Computed values

Measurements on ZnSeO3 (phase not stated) find a formation enthalpy of -155.9 kcal/mol (298 K). At the B3LYP level, orthorhombic ZnSeO₃ (space group Pbca) shows a formation energy of -1.15 eV atom⁻¹. According to revPBE+D3, Cs₂SnI₆ double perovskite has a formation energy of -0.93 eV atom⁻¹. In the lab, Mn5Si3 (P63/mcm) shows a formation enthalpy of -200.83 kJ/mol, or -0.26019 eV/atom (298 K). According to DFT-PBE, hexagonal Mn₅Si₃ has a formation energy of -0.33 eV atom⁻¹. As measured, MnSiO3 (rhodonite, P-1) has a formation enthalpy of -1320.9 kJ/mol (298.15 K). At the DFT-r2SCAN level, MnSiO₃ clinopyroxene shows a formation energy of -2.60 eV atom⁻¹.